Benchmark for LuRe2 (P63/mmc)

Lattice constant c. Calculations give 8.702 Å with DFT-r2SCAN. Measurements give 8.717 Å (MgZn2 type (C14)).

Lattice constant a. Calculations give 5.34 Å with DFT-r2SCAN. In the lab it is 5.335 Å (MgZn2 type (C14)).